Computed values

* tetragonal CaRuZn₂ (P4/mmm): HSE06 mean atomic volume 17.5 Å^3/atom